| Compound | Symmetry | Case | Functional | Result |
|---|---|---|---|---|
| Al2 F2 Ge1 O4 | P4_2/mnm | - | r2SCAN | mass per unit volume 4.56 g/cc; decomposition energy (negative if stable) 177 meV per atom; atomization energy per atom 5.55 eV atom⁻¹ |
| Ca4NiAu7 | Pm | - | r2SCAN | mass per unit volume 10.21 g/cc; decomposition energy (negative if stable) 56 meV per atom; atomization energy per atom 3.75 eV atom⁻¹; D(EF) 0.33 per eV per atom |
| As2 C7 Zr8 | P-3m1 | - | r2SCAN | mass per unit volume 6.24 g/cc; atomization energy per atom 7.06 eV atom⁻¹; D(EF) 0.164 per eV per atom |
| B8 Cd1 Co8 Mg1 | P2/c | - | r2SCAN | mass per unit volume 7.11 g/cc; decomposition energy (negative if stable) 55 meV per atom; atomization energy per atom 5.22 eV atom⁻¹; D(EF) 0.28 per eV per atom |
| Ba4Tb8Rh14Ir9 | P2/m | - | r2SCAN | mass per unit volume 12.35 g/cc; decomposition energy (negative if stable) 29 meV per atom; D(EF) 0.66 per eV per atom |
| Ba8 O87 P16 Po1 Ta16 | C2 | - | r2SCAN | mass per unit volume 5.58 g/cc; decomposition energy (negative if stable) 41 meV per atom; atomization energy per atom 6.39 eV atom⁻¹ |
| Ag2Ni3O6 | C2/m | - | r2SCAN+U | mass per unit volume 6.24 g/cc; decomposition energy (negative if stable) 49 meV per atom |
| Ge1 Si7 | Pmma | - | r2SCAN | mass per unit volume 2.73 g/cc; decomposition energy (negative if stable) 4 meV per atom; atomization energy per atom 4.57 eV atom⁻¹ |
| CdHfO3 | Pnma | - | r2SCAN | mass per unit volume 9.05 g/cc; decomposition energy (negative if stable) 18 meV per atom; atomization energy per atom 5.96 eV atom⁻¹ |
| As16 In14 Mn1 Na1 Zn1 | C2 | - | r2SCAN | mass per unit volume 5.42 g/cc; decomposition energy (negative if stable) 47 meV per atom; atomization energy per atom 2.94 eV atom⁻¹; D(EF) 0.11 per eV per atom |
| Co1 Ni28 Pr7 Ru6 | P-6 | - | r2SCAN | mass per unit volume 8.93 g/cc; D(EF) 0.852 per eV per atom |
| F6 Mg1 Ni2 | P-31m | - | r2SCAN+U+rVV10 | mass per unit volume 4.40 g/cc; decomposition energy (negative if stable) 26 meV per atom |
| Ga19 Nb4 O40 P1 Zn1 | P1 | - | r2SCAN | mass per unit volume 5.53 g/cc; decomposition energy (negative if stable) 64 meV per atom; atomization energy per atom 5.23 eV atom⁻¹ |
| SnGe2 | Pmma | - | r2SCAN | mass per unit volume 5.45 g/cc; decomposition energy (negative if stable) 70 meV per atom; atomization energy per atom 3.60 eV atom⁻¹; D(EF) 0.05 per eV per atom |
| Ge2 K1 N3 | Cmc2_1 | - | r2SCAN | mass per unit volume 4.80 g/cc; atomization energy per atom 4.09 eV atom⁻¹ |
| CdZn2Sn3N6 | C222 | - | r2SCAN+rVV10 | mass per unit volume 6.75 g/cc; decomposition energy (negative if stable) 58 meV per atom; atomization energy per atom 3.68 eV atom⁻¹ |
| Zn4PNCl2 | I-42m | - | r2SCAN+rVV10 | mass per unit volume 4.23 g/cc; decomposition energy (negative if stable) 106 meV per atom; atomization energy per atom 2.84 eV atom⁻¹ |
| Ba1 Ca1 O4 | C2/m | - | r2SCAN | mass per unit volume 4.67 g/cc; decomposition energy (negative if stable) 70 meV per atom; atomization energy per atom 4.63 eV atom⁻¹ |
| Mo1 S8 Se8 Si7 | P1 | - | r2SCAN+rVV10 | mass per unit volume 3.22 g/cc; decomposition energy (negative if stable) 103 meV per atom; atomization energy per atom 4.13 eV atom⁻¹ |
| Ga2 Ir1 Rh1 | P4/mmm | - | r2SCAN | mass per unit volume 13.15 g/cc; decomposition energy (negative if stable) 4 meV per atom; atomization energy per atom 5.12 eV atom⁻¹; D(EF) 0.43 per eV per atom |
| Bi2Cd3OF10 | C2 | - | r2SCAN+rVV10 | mass per unit volume 7.49 g/cc; decomposition energy (negative if stable) 38 meV per atom; atomization energy per atom 3.74 eV atom⁻¹ |
| Al2 Hg1 Li2 S5 | C2 | - | r2SCAN | mass per unit volume 3.42 g/cc; decomposition energy (negative if stable) 27 meV per atom; atomization energy per atom 3.76 eV atom⁻¹ |
| Cl1 O1 Rb3 | Pnma | spin-restricted | r2SCAN+rVV10 | mass per unit volume 3.59 g/cc; atomization energy per atom 2.93 eV atom⁻¹ |
| Al1 Be2 Cu1 Mg4 Te20 Zn12 | P1 | - | r2SCAN | mass per unit volume 5.10 g/cc; decomposition energy (negative if stable) 22 meV per atom; atomization energy per atom 2.74 eV atom⁻¹ |
| CsC8Te | P21/c | - | r2SCAN+rVV10 | mass per unit volume 3.03 g/cc; decomposition energy (negative if stable) 57 meV per atom; atomization energy per atom 6.66 eV atom⁻¹; D(EF) 0.15 per eV per atom |
| GeSi3O8 | P-4 | - | r2SCAN | mass per unit volume 2.09 g/cc; decomposition energy (negative if stable) 44 meV per atom; atomization energy per atom 6.06 eV atom⁻¹ |
| Ni1 Sn1 | P6_3/mmc | - | r2SCAN | mass per unit volume 8.67 g/cc; decomposition energy (negative if stable) -3 meV per atom; atomization energy per atom 4.17 eV atom⁻¹; D(EF) 0.48 per eV per atom |
| MgAs2O5 | P21/c | - | r2SCAN | mass per unit volume 3.68 g/cc; decomposition energy (negative if stable) 11 meV per atom; atomization energy per atom 4.50 eV atom⁻¹ |
| Fe1 Pd1 Ti2 | Fm-3m | - | r2SCAN | mass per unit volume 7.25 g/cc; decomposition energy (negative if stable) 86 meV per atom; atomization energy per atom 4.84 eV atom⁻¹; D(EF) 1.21 per eV per atom |
| As6S5 | P1 | no spin | r2SCAN+rVV10 | mass per unit volume 3.52 g/cc |
| B8 Ba24 Ir1 O24 P7 | P3m1 | - | r2SCAN | mass per unit volume 4.91 g/cc; decomposition energy (negative if stable) 32 meV per atom; atomization energy per atom 5.52 eV atom⁻¹ |
| Cu6 Ga1 Ge1 | Pmm2 | - | r2SCAN | mass per unit volume 8.87 g/cc; decomposition energy (negative if stable) 12 meV per atom; atomization energy per atom 3.80 eV atom⁻¹; D(EF) 0.29 per eV per atom |